Calculated properties

1. Cl-terminated Si(001)-2×1 (except at the reaction site), reaction SiH3Cl(g) → SiH2Cl* + H* (dissociative adsorption) at the two atoms of one dimer (bare Si and bare Si), in-plane supercell area of 2.36 nm²: transition-state theory on r2SCAN+rVV10 (remark: this method missed its lab check on barriers) log10 reaction rate (s⁻¹ per free site, from the gas, 1 Torr, 600 °C) 4.5, log10 reaction rate (s⁻¹ per free site, from the gas, 1 Torr, 800 °C) 4.1, log10 reaction rate (s⁻¹ per free site, from the gas, 1 Torr, 1000 °C) 3.8, base-10 log of the elementary-step rate constant, in s⁻¹, from the adsorbed initial state at 400 °C 11.7, base-10 log of the elementary-step rate constant, in s⁻¹, from the adsorbed initial state at 600 °C 11.9, base-10 log of the elementary-step rate constant, in s⁻¹, from the adsorbed initial state at 800 °C 12.0
2. α-cristobalite SiO2(101) with 4.9 F per nm², ligand transfer F* + GeCl4 → Cl* + GeFCl3, which hands Cl to a top Si atom (originally bonded to 3 O and 1 F), 1.63 nm² cell: transition-state theory on HSE06-D3(BJ)//r2SCAN+rVV10 (remark: r2SCAN+rVV10 missed its lab check on barriers) log10 of the rate per empty site in s⁻¹ for gas-phase reactant at 1 Torr crossing the barrier at 150 °C -20.6, log10 of the rate per empty site in s⁻¹ for gas-phase reactant at 1 Torr crossing the barrier at 250 °C -16.5, log10 of the rate per empty site in s⁻¹ for gas-phase reactant at 1 Torr crossing the barrier at 350 °C -13.7, log10 of the kinetic constant in s⁻¹ for the adsorbed molecule passing over the barrier at 150 °C -14.0, log10 of the kinetic constant in s⁻¹ for the adsorbed molecule passing over the barrier at 250 °C -9.1, log10 of the kinetic constant in s⁻¹ for the adsorbed molecule passing over the barrier at 350 °C -5.8